Computed values

According to r2SCAN, the CaY3CuAu3Si4(1 0 1) surface in No. 63 has a work function of 3.74 eV. According to r2SCAN, Ho2PdSn6 in No. 65 has a shear modulus of 40 GPa and a Young's modulus of 101 GPa. According to r²SCAN+rVV10, CsBa6ScRu4O18 in No. 164 has a density of 5.91 g/cm³ and a cohesive energy of 5.57 eV/atom. At the r2SCAN level, LaSiN2 in No. 64 shows a volume of 13.7 Å³ per atom.